Computed values

Crystal & Symmetry & System & Theory & Remark & Result \\
\hline
Zn$_3$TeS$_2$ & Cc & - & r²SCAN & - & frequency of the strongest IR mode 258 1/cm; IR intensity of the most intense mode 372 km/mol; total IR intensity 1560 km/mol; highest polar longitudinal optical phonon frequency 330 1/cm \\
BiZnBa$_2$Sb & Cmc2$_1$ & valence-band holes & HSE06+SOC & - & maximum power factor per unit relaxation time (PF/τ) at room temperature 2.9 ×10¹⁰ W/(m K² s); maximum power factor per unit relaxation time (PF/τ) at 600 K 9.3 ×10¹⁰ W/(m K² s); maximum power factor per unit relaxation time (PF/τ) at 900 K 16 ×10¹⁰ W/(m K² s) \\
CsCOF$_3$ & P2$_1$/c & valence-band holes & r2SCAN+SOC & The holes are so heavy that they may hop rather than move in bands, which the calculation assumes & Seebeck coefficient α for a doping density of 1e+18/cm³ at 600 K 883 μV/K; Seebeck coefficient α for a doping density of 1e+19/cm³ at 600 K 685 μV/K; Seebeck coefficient α for a doping density of 1e+20/cm³ at 600 K 486 μV/K; Seebeck coefficient α for a doping density of 1e+21/cm³ at 600 K 288 μV/K \\
NdTeCl & P4/nmm & CB electrons & r2SCAN+SOC & The undoped crystal's own electrons and holes change the coefficient by 10 μV/K or more up to 10¹⁸ per cm³ at 600 K and up to 10¹⁹ at 900 K, and the second set's often at heavier doping and lower temperature too. Those values hang on the gap, and on giving electrons and holes the same relaxation time. r2SCAN usually makes a gap too narrow. In the DFT code and without spin-orbit coupling, HSE06 gives these bands a gap of 1.00 eV & Seebeck coefficient α for a doping density of 1e+18/cm³ at 600 K -362 μV/K; Seebeck coefficient α for a doping density of 1e+19/cm³ at 600 K -275 μV/K; Seebeck coefficient α for a doping density of 1e+20/cm³ at 600 K -108 μV/K \\
Pd$_4$ZrHf$_2$Sb$_4$ & I-42m & at 600 K & r²SCAN & - & 50% thermal conductivity accumulation frequency at 100 nm grain size 51 1/cm; 90% thermal conductivity accumulation frequency at 100 nm grain size 108 1/cm \\
NiYSb & F-43m & - & r²SCAN & - & rms vibrational amplitude of yttrium along a single axis at T = 298 K 0.072 Å; rms vibrational amplitude of nickel along a single axis at T = 298 K 0.084 Å; rms vibrational amplitude of antimony along a single axis at T = 298 K 0.070 Å \\
WInYO$_6$ & P4$_2$nm & CB electrons & r2SCAN+SOC & - & Seebeck coefficient α for a doping density of 1e+18/cm³ at room temperature -666 μV/K; Seebeck coefficient α for a doping density of 1e+19/cm³ at room temperature -468 μV/K; Seebeck coefficient α for a doping density of 1e+20/cm³ at room temperature -272 μV/K; Seebeck coefficient α for a doping density of 1e+21/cm³ at room temperature -94 μV/K \\
Cr$_3$Sr$_5$O$_{12}$F & P2$_1$ & - & r2SCAN+U & - & net magnetic moment μ 0.1 μB/atom \\